Computed values

DD-PBE0 on HSE06 geometries gives La on Zr's site next to a vacancy of O in monoclinic ZrO2 (space group P21/c) (charge -2, spin 1/2, on the O site with 3 Zr at a mean 2.09 Å, about C1 symmetry, nucleus: Zr with 7 O at 2.06 to 2.26 Å, 3.55 Å from the atom with the most spin) (remark: not checked against measurements) a ⁹¹Zr quadrupole coupling constant CQ of -21.8 MHz.

r2SCAN on HSE06 geometries predicts that the Sr_Hf–Ti_Hf pair in ordered Hf₀.₅Zr₀.₅O₂ (space group Pc) (polar orthorhombic phase, Hf and Zr in alternate (001) planes, charge -1, spin 1/2, about C1 symmetry, nucleus: Zr with 7 O at 2.02 to 2.30 Å, 3.97 Å from the atom with the most spin) (remark: this charge is never the stable one) has a ⁹¹Zr quadrupole coupling constant CQ of 22.1 MHz and a spin-up minus spin-down electron count in the atom's Voronoi cell of 0.009 electrons.